Calculated properties

Q: What does DFT (r2SCAN) give for Sc4AsTeSeS (P2/m)?
A: The mean distance between the arsenic site and the 6 closest atoms is 2.699 angstrom.

Task: estimate the DFT (r2SCAN) result for Sr4AsBr5 (C2/m).
Answer: mean distance between the arsenic site and the 6 closest atoms 3.082 angstrom

Q: What does hybrid DFT (HSE06) give for Na2ScAsSe2S2 (P2/m)?
A: The mean distance between the arsenic site and the 6 closest atoms is 2.629 angstrom.